Computed values

## SnLa<sub>6</sub>Sb (P4/mmm, #123), neutral antimony vacancy, 32-atom cell
r²SCAN results
density of states within about 0.4 eV of the Fermi energy: 1.196 states/eV per atom

## Ti3TaNb2Ru6 (P-3m1)
MN12-L results
density of states within about 0.4 eV of the Fermi energy: 0.786 states/eV per atom

## Zn<sub>8</sub>Ag<sub>2</sub>Ir (Immm, #71), gold atom occupying a silver lattice site, 1 in 8
r²SCAN results
density of states within about 0.4 eV of the Fermi energy: 0.252 states/eV per atom

## In<sub>2</sub>AlCo<sub>3</sub>Ir<sub>3</sub>Hf<sub>3</sub> (Imm2, #44)
HISS results
density of states within about 0.4 eV of the Fermi energy: 0.234 states/eV per atom
spin polarization near E<sub>F</sub>: 77.71 %
largest local spin magnetic moment μ<sub>spin</sub>: 1.692 μB
enthalpy of mixing ΔH<sub>mix</sub> from the F-43m end members HfIrCoAl and HfIrCoIn: 1.551 meV atom⁻¹